DFT results

Crystal; Symmetry; Theory; Total magnetic moment per atom [Bohr magnetons per atom]
cubic LuZrOs2; Fm-3m, cubic; DFT-r2SCAN; 0.00
orthorhombic Os3IrB4; Fmm2, orthorhombic; DFT-PBEsol; 0.00
tetragonal BaPdH2; P4/mmm, tetragonal; DFT-r2SCAN; 0.00
Be4TeSe3; P-43m; vdW-DF-cx; 0.00
monoclinic Tl2CdCl4; P2_1/m, monoclinic; r2SCAN+rVV10; 0.00
hexagonal RaPd3; P-62m, hexagonal; DFT-r2SCAN; 0.00
orthorhombic LuHfPt2; Pmmn, orthorhombic; r2SCAN+rVV10; 0.00
PdCu5; P-6m2; DFT-PBE; 0.00